Simulation summary

PET-OMat-S (machine-learned potential) gives CdGeN2 [#122] ((001) plane strained biaxially by -0.8%) a total energy per atom referenced to zero strain of 0.895 meV/atom and an average in-plane stress (σ_xx + σ_yy)/2 (tensile > 0) of -1.332 GPa.